Simulation summary

## BaLaTi₂O₆ (P4/mmm, #123), at 15 GPa
r²SCAN results
change in volume: -6.637 %

## ordered Ga₂.₅Al₀.₅BN₄ (P3m1, #156), at 12 GPa
HSE06 results
change in volume: -4.775 %

## Ge₃AsO₄F₃ (R3, #146), at 8 GPa
r²SCAN results
change in volume: -22.10 %

## ScFe₂Ga₄ (I4/mmm, #139), at 2 GPa
GGA-PBEsol results
change in volume: -1.504 %

## Ga₄AlN₂As₃ (R3m, #160), at 15 GPa
r²SCAN results
change in volume: -11.42 %

## 1T-NbS2 (P-3m1), at 1 GPa
r2SCAN+D3(BJ) results
change in volume: -2.278 %

## Ti4N3 (I4/mmm), at 10 GPa
r²SCAN results
change in volume: -3.714 %

## Cu₂ZnSnS₄ (I4̄, #82), at 16 GPa
HSE06 results
change in volume: -14.34 %